Computed values

Compound, Space group, System, Method, Remark, Result
M'-type YTaO4(010) surface, -, against: SiC, r2SCAN, -, ionisation potential from a semi-local functional 7.90 eV; EA (semi-local DFT) 3.32 eV
Ta2NiRu(110) surface, Cmcm, -, r2SCAN, -, surface energy 2.53 J/m²
Ag2GeSe2S, Cmc21, -, r²SCAN+rVV10, -, rigidity modulus 13 GPa; tensile modulus 35 GPa
MgHf2TiN4, P4/mmm, -, OFR2, -, magnetic moment per atom 0.00 Bohr magnetons per atom
Na2ZnNiO4, C2/c, -, r2SCAN, -, rigidity modulus 74 GPa; tensile modulus 185 GPa
KNb3Mo2O14, R-3m, -, HSE06, -, magnetic moment per atom 0.00 Bohr magnetons per atom
Ba3CaH2S3, P4/mmm, -, r2SCAN, -, crystal density 3.83 g/cm3; ΔE vs. competing phases 34 meV atom⁻¹; cohesive energy E_c 4.22 eV/atom
HfRuIrIn(001) surface, P4_2/mmc, -, r2SCAN, -, vacuum work function 3.93 eV
Ca2FeAlO6, P2_1/c, -, r2SCAN, -, maximum local magnetic moment 2.32 Bohr magnetons; magnetization 0.00 T; ferromagnetic stabilization energy relative to the lowest competing magnetic order -21 meV per magnetic atom
Y2GeO5, C2/c, -, HSE06, -, theoretical energy gap 5.80 eV
WMo2Ni3Pd3, Pmmn, -, r2SCAN, -, rigidity modulus 100 GPa; tensile modulus 265 GPa
ordered Mg0.8Cd0.2Te(001) surface, P2_1, against: water, "HSE06, as a correction to r²SCAN+rVV10", about 0.4 eV more on a face of like energy, ionization potential from the HSE06 hybrid functional 6.21 eV; E_vac − E_C (HSE06) 3.22 eV
Co3As, Fm-3m, -, r2SCAN, -, formation energy per atom 0.07 eV/atom
Cr2Mo3O12, C2/c, -, r²SCAN+U, -, crystal density 3.42 g/cm3; ΔE vs. competing phases -21 meV atom⁻¹
Hf10B5Se6, P-3m1, -, r2SCAN, -, magnetic moment per atom 0.00 Bohr magnetons per atom
Ba9Ga8C48, P-6m2, -, r²SCAN+rVV10, -, magnetic moment per atom 0.00 Bohr magnetons per atom
IrSbP, P2_1/c, -, r²SCAN+rVV10, -, magnetic moment per atom 0.00 Bohr magnetons per atom
La2CoCuGe2N2, P-4m2, -, PBEsol, the magnetic order is undecided, magnetic moment per atom 0.00 Bohr magnetons per atom
Cu3Ga, P6_3/mmc, -, r²SCAN+rVV10, -, magnetic moment per atom 0.00 Bohr magnetons per atom
Li4CaLaSbTe2Se, P3m1, "neutral Se-site vacancy, under selenium-rich conditions", r²SCAN+rVV10, -, formation enthalpy 4.91 eV
Mg2CdZn2S5, Pmm2, -, an optimally tuned hybrid with spin-orbit coupling, -, theoretical energy gap 4.05 eV
Ba3Sc2Te2O12, P42/mcm, (001) surface, r2SCAN, -, surface energy 1.20 J/m²
CaHf3N4, Cmmm, -, PBEsol, -, surface energy γ of the lowest-energy face in its most stable termination 1.02 J/m²; work function of the most stable termination of the lowest-energy surface 1.53 eV
KLiTiSiO5, P4/nmm, -, r2SCAN, -, cell volume per atom 12.0 Å^3/atom